Calculated properties

## Ti monomer at an A step (square microfacet) on Pd(111)
transition-state theory on r²SCAN+rVV10 with PBEsol's prefactor results
remark: this method missed its lab check on barriers; the adatom is metastable, as it's lower once it enters or rearranges the surface; the slab's magnetism may be an artefact
rate per path of hopping along the step's foot (25 °C): 50 s⁻¹
rate per path of hopping along the step's foot (100 °C): 8200 s⁻¹
rate per path of hopping along the step's foot (250 °C): 2.7e+06 s⁻¹
rate per path of hopping along the step's foot (400 °C): 6.8e+07 s⁻¹

## Si3H8* → SiH3SiHSiH3* + H* step on Co/Si-terminated CoSi(100) carrying 3.2 preadsorbed N,N'-dimethylacetamidinate (Me-amd) ligands per nm², 1.56 nm² cell, Me-amd: N,N'-dimethylacetamidinate
rev-vdW-DF2 results
remark: this method missed its lab check on clean surfaces' barriers; the layer has a lower arrangement that the search missed; the barrier may be far too high, as the path may not begin at the reactant's lowest pose; the clean surface's cell may differ in width; the clean surface's value is doubtful
energy of the transition state less that on the clean surface, both relative to the gas: 3.51 eV

## ZnTe, Bi dopant on a Zn site
DD-RSH-CAM results
remark: spin-orbit coupling matters here, and is left out
transition level above valence band (+1/0): 1.64 eV
transition level below conduction band (+1/0): 1.17 eV
transition level above valence band (0/-1): 2.05 eV
transition level below conduction band (0/-1): 0.75 eV

## SnAg3 (space group Pmmn), D0a structure, axes b < c < a, in tension along [001], other stresses relaxed
r²SCAN results
remark: past the first instability in r2SCAN
strain energy (at 17.5% tensile strain): 64.3 meV/atom
strain energy (at 20% tensile strain): 77.2 meV/atom
strain energy (at 22.5% tensile strain): 90.0 meV/atom
strain energy (at 25% tensile strain): 102.6 meV/atom
strain energy (at 27.5% tensile strain): 114.7 meV/atom

## Sc replacing one Ni atom at a depth of 0.7 Å in Ni-terminated δ-Ni2Si(100), axes b < a < c, Sc relaxes off the site
BEEF-vdW on rescaled rev-vdW-DF2 geometries results
remark: the same calculation in rev-vdW-DF2 missed its lab check on pure metals; the clean slab may be magnetic; run without spin, though it may be magnetic
substitution energy (Sc taken from solid Sc, Ni returned to ferromagnetic solid Ni): -0.19 eV

## polar orthorhombic (Pca21) Hf0.5Zr0.5O2 with Al on 6.25% of the cation sites and P on 6.25% of the cation sites, stress-free, one quasi-random Hf14Zr14Al2P2O64 cell, single domain, axis 1 the long one and 3 along the polarization as counted from fluorite
DFT-LDA results
remark: not checked against measurements; functionals disagree widely
piezoelectric constant e33: -0.79 C/m²

## Ti (space group P6_3/mmc), S hopping between interstitial positions, in the fastest direction, within the (001) plane
RPBE + harmonic transition-state theory on rescaled r²SCAN geometries and vibrations results
remark: not checked against measurements
log10 of the diffusivity in m²/s (100 °C): -21.0
log10 of the diffusivity in m²/s (400 °C): -14.2
log10 of the diffusivity in m²/s (800 °C): -11.1
activation energy of diffusion (Arrhenius slope at 400 °C): 1.12 eV
log10 of the diffusion prefactor D0 in m²/s (400 °C): -5.8

## hydroxylated monoclinic HfO2(-111) surface carrying 2.3 terminal and 2.3 bridging OH per nm², modified by F substitution of OH at 3.1 per nm², recoil ejection of HfF2 from the surface, kick along the outward normal to the group HfF2 as a whole with ligands that it shared with its neighbours, which has 5 Hf-O and 1 F-Hf bonds to the surface and whose Hf lies 1.85 Å below the highest atom, 1.31 nm² cell at 0 K
r²SCAN results
mean Bader charge of the O bonded to it (before the kick): -1.31 e

## polar orthorhombic (Pca21) ZrO2 with Y on 3.12% of the cation sites, Gd on 3.12% of the cation sites and compensating vacancies on 1.56% of the O sites, stress-free, one quasi-random Zr30YGdO63 cell
r²SCAN+rVV10 results
effective coordination number of Y: 6.7
mean bond length of Y: 2.270 Å
effective coordination number of Zr: 6.6
mean bond length of Zr: 2.144 Å
effective coordination number of Gd: 6.1
mean bond length of Gd: 2.295 Å

## sphalerite (ZnS), Ge in an interstitial position, in the lowest form on its migration path
r²SCAN results
remark: a rival form or path lies close; not checked against measurements
relaxation volume (charge 0): 31.8 Å³

## the aqueous cleavage of the Ge-Ge bond of Ge(OGeH3)2(GeH3)-GeH3 (a cluster model of germanium under its native oxide) by OH⁻, 3 further explicit waters, etchant at 1 mol/L, associative path
LC-ωPBE-D3(BJ)/SMD//B3LYP-D4 results
remark: this method missed its lab check; ωB97M-V's barriers for Ge and SiGe are far above those from measured etch rates
Gibbs energy barrier at 25 °C (largest rise from the reactants or any minimum reached first): 81.9 kJ/mol
log10 of the Eyring rate per bond in s⁻¹ (25 °C, 1 mol/L of etchant): -1.6

## ScAl (space group Pm-3m), dissolved Ru, rich limits set by the pure elements or spontaneous vacancies, ignoring other compounds
r²SCAN results
remark: this method missed its lab check; may not be converged with the cell's size; this route is in doubt
equilibrium activation energy of diffusion by Sc vacancies, from its most stable site (Sc-rich): 4.77 eV
equilibrium activation energy of diffusion by Sc vacancies, from its most stable site (Al-rich): 1.82 eV

## amorphous InZnO_x (In/Zn = 5/1), O atom (bonded to 3 In and 1 Zn at 2.05 to 2.23 Å) (the lower in coupling of 2 such), defect-free, quenched sample 7
r²SCAN results
remark: such values missed their lab check; a learned potential made the glass
quadrupole coupling C_Q of ¹⁷O: -2.16 MHz
field-gradient asymmetry η: 0.62

## amorphous In-Ga-Zn-O (In:Ga:Zn = 5:1:6), defect-free
HSE06 on r²SCAN geometries results
remark: such values missed their lab check, which had only other elements; a learned potential made the glass
mean size of the quadrupole coupling C_Q of ¹¹⁵In (mean over 7 quenched samples): 207 MHz
mean size of the quadrupole coupling C_Q of ¹¹⁵In (lowest of 7 quenched samples): 193 MHz
mean size of the quadrupole coupling C_Q of ¹¹⁵In (highest of 7 quenched samples): 232 MHz
scatter (1σ) of the mean size of the quadrupole coupling C_Q of ¹¹⁵In (over 7 quenched samples): 13 MHz

## SiMe3Cl adsorbed on bare anatase TiO2(001), coverage 0.78 per nm², reacted: split into SiC3H9 (on O) and Cl (on Ti), 1 Si-Cl bond opened
r²SCAN+rVV10 results
remark: not checked against measurements; the real surface's reconstruction is left out; the surface is metastable, as it has a lower form; other products may be lower
reactive adsorption energy from the gas (negative if exothermic): -2.40 eV

## TiSi2 (space group Cmcm), Br trapped at a vacancy of Si, the lowest of the inequivalent Si sites, Br next to 4 Ti and 8 Si, including the vacancy's formation, Br taken from Br2 gas, removed Si referred to the pure element
r²SCAN results
remark: not checked against measurements
solution energy (without zero-point energy): 3.07 eV
solution energy (with zero-point energy): 3.09 eV

## bare θ-TaN(0001), ending in Ta, O atom (bonded to 3 Ta of the surface; one of 4 alike) of reacted RuO4 (split into Ru (on Ta) and 4 × O (on Ta)), coverage 1.12 per nm²
RPBE ΔSCF on r²SCAN+rVV10 geometries results
remark: its lab check passed, but had no case like this; the surface is metastable, as it has a lower form; other products may be lower
core-level O 1s binding energy (from the Fermi level, calibrated to one measured line): 530.53 eV

## ZrF4 (β polymorph), (-111) surface, ligand transfer F* + Ga(CH3)3 → CH3* + GaF(CH3)2, which hands CH3 to a top Zr atom (originally bonded to 6 F), 1.80 nm² cell
r²SCAN+rVV10 results
Bader charge of the reacting Zr atom at the transition state: 2.77 e
Bader charge of the reacting F atom at the transition state: -0.74 e
Bader charge of the reacting Ga atom at the transition state: 1.46 e
Bader charge of the reacting C atom at the transition state: -0.47 e

## amorphous InZnO_x (In/Zn = 1/1), O atom (neighbours In at 2.02 Å (which has 5 O), In at 2.05 Å (5 O), Zn at 2.09 Å (5 O), Zn at 2.33 Å (5 O); 2.54 Å from the defect) at an O vacancy (charge +2; the missing O was bonded to 3 In and 1 Zn; nearest metals Zn at 1.8 Å, In at 2.5 Å, In at 2.7 Å, In at 2.7 Å and Zn at 3.0 Å)
r²SCAN results
remark: such values missed their lab check; a learned potential made the glass; includes a lasting rearrangement of the glass
quadrupole coupling C_Q of ¹⁷O: 2.77 MHz
field-gradient asymmetry η: 0.64

## the reaction AlH(CH3)2* → Al(CH3)2* + H* on Al/Co-terminated CoAl(110) precovered with 6.6 CH3 per nm², 0.91 nm² cell
harmonic transition-state theory on r²SCAN+rVV10//rev-vdW-DF2 results
remark: the same calculation in rev-vdW-DF2 missed its lab check on clean surfaces' barriers; the layer rearranges into a higher form than its reference, and a lower one may exist; the slab's lower magnetic state isn't used
log10 of the forward rate constant in s⁻¹ (200 °C): 9.8
log10 of the forward rate constant in s⁻¹ (300 °C): 10.2
log10 of the forward rate constant in s⁻¹ (400 °C): 10.5

## P42/nmc-phase HfO2 with 3.12% Ca cation substitution, charge-compensated by vacancies on 1.56% of O sites, plus uncompensated vacancies on another 1.56% of O sites, stress-free, one quasi-random Hf31CaO62 cell
r²SCAN+rVV10 results
remark: the tetragonal cell is distorted, and is tetragonal only on average
density: 10.287 g/cm³
effective polar phonon frequency: 236 cm-1

## bilayer of SnSSe (Se-Sn-S from the bottom) on SnSSe (S-Sn-Se from the bottom) in AbC BcA stacking, sites lettered from the bottom, anions in capitals
HSE06 on r²SCAN+rVV10 geometries results
remark: not checked against measurements
calculated band gap: 1.46 eV

## MoS2 (2H polytype, P63/mmc) containing 5.8×10²⁰ P atoms per cm³ on 1.56% of its S lattice sites, bulk layered crystal, periodic array of neutral dopants, at the undoped r2SCAN+rVV10 lattice, no spin-orbit coupling
TASK on r²SCAN+rVV10 geometries results
remark: the same calculation in HSE06 missed its lab check
optical effective mass (undoped host with as many holes in jellium): 0.813 m_e
unscreened plasma energy (undoped host with as many holes in jellium): 0.989 eV

## a-SiO2 (4.1 OH/nm²), band of the Si-O stretch of OH bonded to Si (mixed with the bend of OH bonded to Si; motion of the slab's own bonds; the higher in wavenumber of 2 such; one mode per cell) at the reacting site before the step O-H* + SiMe3(NMe2) → O-SiMe2(NMe2)* + CH4, 1.5 nm² cell
r²SCAN+rVV10 results
remark: not checked against measurements; one small patch, and a learned potential made the glass
infrared intensity (per cell, field normal to the surface): 1.9 km/mol